Simulation summary

When the gas-phase dissociative ionization e⁻ + BMe3(NH3) → BMe3⁺ + NH3 + 2 e⁻ is calculated with r2SCAN-D4//ωB97X-D3(BJ) (remark: not checked against measurements), the 0 K thermochemical threshold energy is 9.99 eV. When the gas-phase ion-pair formation e⁻ + InMe(OH) → In(OH)⁺ + CH3⁻ + e⁻ is calculated with CCSD(T)//ωB97X-D3(BJ) (remark: not checked against measurements), the 0 K thermochemical threshold energy is 9.70 eV. When the gas-phase EI fragmentation pathway SnF₂Br₂ + e⁻ → SnF₂Br + Br⁺ + 2e⁻ is calculated with ωB97M-V//ωB97X-D3(BJ) (remark: not checked against measurements), the 0 K thermochemical threshold energy is 14.65 eV. We ran r2SCAN-D4//ωB97X-D3(BJ) on the gas-phase dissociative electron attachment e⁻ + BH2(OMe) → BH(OMe) + H⁻ (remark: not checked against measurements) and found that its 0 K thermochemical threshold energy is 3.54 eV. We ran PBE0-D3(BJ)//ωB97X-D3(BJ) on the gas-phase dissociative electron attachment e⁻ + 1-C4H8 → CH3CHCHCH2⁻ + H (parent molecule: 1-butene) (remark: not checked against measurements) and found that its 0 K thermochemical threshold energy is 3.00 eV. We ran ωB97M-V//ωB97X-D3(BJ) on the gas-phase dissociative electron attachment e⁻ + HfH(NMe2)2 → HfH(NMe2)⁻ + NMe2 (remark: not checked against measurements) and found that its 0 K thermochemical threshold energy is 3.79 eV. When the gas-phase DEA pathway of MoBr(CO)₃ with MoBr(CO)₂⁻ as the ionic fragment and CO as the neutral fragment is calculated with r2SCAN-D4//ωB97X-D3(BJ) (remark: not checked against measurements), the 0 K thermochemical threshold energy is -0.43 eV. When the gas-phase dissociative electron attachment e⁻ + AcOEt → CH3CHOC(O)CH3 + H⁻ (parent molecule: ethyl acetate) is calculated with r2SCAN-D4//ωB97X-D3(BJ) (remark: not checked against measurements), the 0 K thermochemical threshold energy is 3.18 eV. We ran B2GP-PLYP-D3(BJ)//ωB97X-D3(BJ) on the gas-phase dissociative electron attachment e⁻ + MoEtCl4 → MoEtCl3 + Cl⁻ (remark: not checked against measurements) and found that its 0 K thermochemical threshold energy is -1.24 eV. We ran ωB97M-V//ωB97X-D3(BJ) on the gas-phase dissociative ionization e⁻ + SbF4 → SbF3 + F⁺ + 2 e⁻ (remark: not checked against measurements) and found that its 0 K thermochemical threshold energy is 19.06 eV. When electron-impact cracking of GaH(OH₂) gas to GaH⁺ + H₂O + 2e⁻ is calculated with ωB97M-V//ωB97X-D3(BJ) (remark: not checked against measurements), the 0 K thermochemical threshold energy is 8.71 eV. We ran CCSD(T)//ωB97X-D3(BJ) on the gas-phase dissociative ionization e⁻ + RhCl2(OH) → RhCl(OH)⁺ + Cl + 2 e⁻ (remark: not checked against measurements; some of this molecule's thresholds have a large triples correction; a ground state's spin is unsure) and found that its 0 K thermochemical threshold energy is 12.06 eV. We ran CCSD(T)//ωB97X-D3(BJ) on the dissociative attachment process e + CuCl(NH₂) → Cl⁻ + Cu(NH₂) in the gas phase (remark: not checked against measurements) and found that its 0 K thermochemical threshold energy is -0.13 eV. When the reaction BCl(NH₃)(g) + e⁻ → B(NH₃)⁺(g) + Cl⁻(g) + e⁻ is calculated with PBE0-D3(BJ)//ωB97X-D3(BJ) (remark: not checked against measurements), the 0 K thermochemical threshold energy is 7.45 eV. When dissociative electron ionisation of an isolated TiCl(NH₂)₂ molecule into Ti(NH₂)₂⁺, atomic chlorine and 2 outgoing electrons is calculated with PBE0-D3(BJ)//ωB97X-D3(BJ) (remark: not checked against measurements), the 0 K thermochemical threshold energy is 11.34 eV. We ran CCSD(T)//ωB97X-D3(BJ) on the gas-phase dissociative electron attachment e⁻ + AlMe2Br → AlMeBr⁻ + CH3 (remark: not checked against measurements) and found that its 0 K thermochemical threshold energy is 1.82 eV. When the gas-phase dissociative electron attachment e⁻ + SiI(NMe2) → Si(NMe2) + I⁻ is calculated with B2GP-PLYP-D3(BJ)//ωB97X-D3(BJ) (remark: not checked against measurements), the 0 K thermochemical threshold energy is 0.10 eV. When the gas-phase EI fragmentation pathway MoO₂ClBr + e⁻ → MoOClBr + O⁺ + 2e⁻ is calculated with r2SCAN-D4//ωB97X-D3(BJ) (remark: not checked against measurements), the 0 K thermochemical threshold energy is 20.08 eV. We ran ωB97M-V//ωB97X-D3(BJ) on the gas-phase dissociative ionization e⁻ + SnF(dmamp) → Sn(dmamp) + F⁺ + 2 e⁻ (dmamp: 1-dimethylamino-2-methyl-2-propoxo) (remark: not checked against measurements) and found that its 0 K thermochemical threshold energy is 22.96 eV. We ran PBE0-D3(BJ)//ωB97X-D3(BJ) on the gas-phase dissociative ionization e⁻ + C5Me5H → C9H13 (SMILES CC1=C(C)C(C)=C(C)[CH]1) + CH3⁺ + 2 e⁻ (parent molecule: pentamethylcyclopentadiene) and found that its 0 K thermochemical threshold energy is 12.75 eV. We ran B2GP-PLYP-D3(BJ)//ωB97X-D3(BJ) on the gas-phase EI fragmentation pathway AlOCl₂ + e⁻ → AlOCl + Cl⁺ + 2e⁻ (remark: not checked against measurements) and found that its 0 K thermochemical threshold energy is 15.99 eV. We ran ωB97M-V//ωB97X-D3(BJ) on the gas-phase ion-pair formation e⁻ + HfPh(OMe)3 → Hf(OMe)3⁺ + Ph⁻ + e⁻ (remark: not checked against measurements) and found that its 0 K thermochemical threshold energy is 8.71 eV. We ran B2GP-PLYP-D3(BJ)//ωB97X-D3(BJ) on the gas-phase dissociative ionization e⁻ + SiH3Ph → SiH2Ph + H⁺ + 2 e⁻ (remark: not checked against measurements) and found that its 0 K thermochemical threshold energy is 17.35 eV. When dissociative electron ionisation of an isolated GeHBr₂ molecule into GeBr₂⁺, atomic hydrogen and 2 outgoing electrons is calculated with r2SCAN-D4//ωB97X-D3(BJ) (remark: not checked against measurements), the 0 K thermochemical threshold energy is 10.96 eV. We ran r2SCAN-D4//ωB97X-D3(BJ) on the gas-phase dissociative ionization e⁻ + W(vinyl)Cl5 → W(vinyl)Cl4 + Cl⁺ + 2 e⁻ (remark: not checked against measurements) and found that its 0 K thermochemical threshold energy is 15.19 eV. When the gas-phase EI fragmentation pathway FeOCl + e⁻ → FeO + Cl⁺ + 2e⁻ is calculated with B2GP-PLYP-D3(BJ)//ωB97X-D3(BJ) (remark: not checked against measurements; a ground state's spin is unsure), the 0 K thermochemical threshold energy is 17.54 eV. When the gas-phase dissociative ionization e⁻ + SiF3(OiPr) → SiF3⁺ + OiPr + 2 e⁻ is calculated with r2SCAN-D4//ωB97X-D3(BJ) (remark: not checked against measurements), the 0 K thermochemical threshold energy is 14.40 eV. When dissociative electron ionisation of an isolated BH(CO) molecule into B(CO)⁺, atomic hydrogen and 2 outgoing electrons is calculated with PBE0-D3(BJ)//ωB97X-D3(BJ) (remark: not checked against measurements), the 0 K thermochemical threshold energy is 13.55 eV. When the reaction SiH₃(OH)(g) + e⁻ → SiH₂(OH)⁺(g) + H⁻(g) + e⁻ is calculated with B2GP-PLYP-D3(BJ)//ωB97X-D3(BJ) (remark: not checked against measurements), the 0 K thermochemical threshold energy is 10.58 eV. We ran ωB97M-V//ωB97X-D3(BJ) on the gas-phase ion-pair formation e⁻ + BHF → BF⁺ + H⁻ + e⁻ (remark: not checked against measurements) and found that its 0 K thermochemical threshold energy is 12.26 eV. We ran B2GP-PLYP-D3(BJ)//ωB97X-D3(BJ) on the gas-phase dissociative ionization e⁻ + 4-FC6H4NH2 → C6H5FN (SMILES [NH]c1ccc(F)cc1) + H⁺ + 2 e⁻ (parent molecule: 4-fluoroaniline) (remark: this method's mean absolute error is over its lab check's limit; spin-contaminated) and found that its 0 K thermochemical threshold energy is 17.51 eV. We ran r2SCAN-D4//ωB97X-D3(BJ) on the gas-phase dissociative ionization e⁻ + SbH2I → SbH2⁺ + I + 2 e⁻ (remark: not checked against measurements) and found that its 0 K thermochemical threshold energy is 10.96 eV.